First-principles data

According to HSEsol, monoclinic In$_{16}$PbSe$_7$S$_{16}$ (C2) has a volume of 30.0 Å³ per atom.